Simulation summary

* MgTiNi2 (Fm-3m): LDA (VWN) density of states within about 0.2 eV of the Fermi energy 0.822 states/eV per atom, average Fermi velocity 3.801 10⁵ m/s
* LaLuZrGa<sub>2</sub> (I-4m2): r²SCAN-L density of states within about 0.2 eV of the Fermi energy 1.030 states/eV per atom
* Ca<sub>2</sub>Au<sub>3</sub> (P-3m1), with the lattice vectors of Ca<sub>2</sub>Cu<sub>3</sub>: r²SCAN+SOC density of states within about 0.2 eV of the Fermi energy 0.366 states/eV per atom
* LaZn3Si (I4mm): WC density of states within about 0.2 eV of the Fermi energy 0.275 states/eV per atom
* Pd2AuZn3 (P4/mmm): GGA-PBEsol density of states within about 0.2 eV of the Fermi energy 0.275 states/eV per atom
* Ba<sub>2</sub>AgCuBi<sub>2</sub> (P-6m2): MS2 density of states within about 0.2 eV of the Fermi energy 0.089 states/eV per atom
* ScInTe<sub>2</sub> (R-3m): r²SCAN density of states within about 0.2 eV of the Fermi energy 0.211 states/eV per atom, average Fermi velocity 2.433 10⁵ m/s, shear modulus (VRH average) 22.78 GPa, VRH Young's modulus 55.90 GPa, stiffness matrix element C11 66.03 GPa, stiffness matrix element C12 17.65 GPa
* MgZnIn (P-62m), with the lattice vectors of MgZnAl: GGA-PBEsol density of states within about 0.2 eV of the Fermi energy 0.343 states/eV per atom
* Ti<sub>2</sub>Rh<sub>2</sub>Co<sub>3</sub>Ni (Fmmm), -1.2% uniaxial deformation along [001]: r²SCAN+SOC density of states within about 0.2 eV of the Fermi energy 0.906 states/eV per atom
* Sc<sub>2</sub>Ni<sub>2</sub>Ge (Immm): vdW-DF2 density of states within about 0.2 eV of the Fermi energy 0.822 states/eV per atom
* LaRh<sub>2</sub>B<sub>2</sub>C (I4/mmm): r²SCAN density of states within about 0.2 eV of the Fermi energy 0.337 states/eV per atom
* Fe<sub>5</sub>Al<sub>3</sub> (Im-3m): r²SCAN+rVV10 density of states within about 0.2 eV of the Fermi energy 0.782 states/eV per atom, degree of spin polarisation around E<sub>F</sub> -52.05 %, largest local spin magnetic moment μ<sub>spin</sub> 2.754 μB
* γ''-NbNi<sub>3</sub> (I4/mmm), +1% uniaxial deformation along [001]: r²SCAN+rVV10 density of states within about 0.2 eV of the Fermi energy 0.394 states/eV per atom, average Fermi velocity 4.233 10⁵ m/s, E<sub>strained</sub> − E<sub>unstrained</sub> 0.818 meV per atom, tension-positive uniaxial stress 2.259 GPa
* AlScGa (P63/mmc), on the lattice of MgScGa: DFT-LDA density of states within about 0.2 eV of the Fermi energy 0.652 states/eV per atom
* vanadium monoselenide (VSe) (P6<sub>3</sub>/mmc), biaxial ε<sub>∥</sub> = -0.8%, (0001) plane: r²SCAN (remark: not the ground state) density of states within about 0.2 eV of the Fermi energy 0.085 states/eV per atom, degree of spin polarisation around E<sub>F</sub> 40.87 %, largest local spin magnetic moment μ<sub>spin</sub> 2.711 μB, E<sub>strained</sub> − E<sub>unstrained</sub> 1.173 meV per atom, mean in-plane stress (negative in compression) -1.243 GPa
* CaCd<sub>3</sub>Al (I4mm), at 2 GPa: GGA-PBEsol density of states within about 0.2 eV of the Fermi energy 0.466 states/eV per atom
* niobium monohydride (NbH) (Cccm): r²SCAN-L density of states within about 0.2 eV of the Fermi energy 0.284 states/eV per atom, average Fermi velocity 6.083 10⁵ m/s
* CoPtSi<sub>4</sub> (P4/mmm), at 9 GPa: WC density of states within about 0.2 eV of the Fermi energy 0.204 states/eV per atom
* ZrSnS<sub>3</sub>Te (P3m1): rVV10 density of states within about 0.2 eV of the Fermi energy 0.391 states/eV per atom
* Zr<sub>4</sub>Ru (I4/m): GGA-PBEsol density of states within about 0.2 eV of the Fermi energy 1.083 states/eV per atom, shear modulus (VRH average) 48.80 GPa, VRH Young's modulus 128.9 GPa, stiffness matrix element C11 177.6 GPa, stiffness matrix element C12 93.94 GPa, stiffness matrix element C13 80.92 GPa
* B33 NiTi (Cmcm), biaxial ε<sub>∥</sub> = -0.5%, (001) plane: HSE density of states within about 0.2 eV of the Fermi energy 0.259 states/eV per atom, average Fermi velocity 4.050 10⁵ m/s, E<sub>strained</sub> − E<sub>unstrained</sub> 0.310 meV per atom, mean in-plane stress (negative in compression) -1.023 GPa
* gamma-MoC (P-6m2), -1% biaxial strain in the (0001) plane: HSE density of states within about 0.2 eV of the Fermi energy 0.151 states/eV per atom, average Fermi velocity 6.442 10⁵ m/s, E<sub>strained</sub> − E<sub>unstrained</sub> 5.755 meV per atom, mean in-plane stress (negative in compression) -9.295 GPa
* TiMnPt<sub>2</sub> (I4/mmm): AM05 density of states within about 0.2 eV of the Fermi energy 0.780 states/eV per atom, average Fermi velocity 3.367 10⁵ m/s, degree of spin polarisation around E<sub>F</sub> -45.82 %, largest local spin magnetic moment μ<sub>spin</sub> 3.379 μB
* AuCu<sub>4</sub>Pd (F-43m): HSE density of states within about 0.2 eV of the Fermi energy 0.297 states/eV per atom, shear modulus (VRH average) 55.75 GPa, VRH Young's modulus 147.3 GPa, stiffness matrix element C11 196.8 GPa, stiffness matrix element C12 106.9 GPa, stiffness matrix element C44 64.38 GPa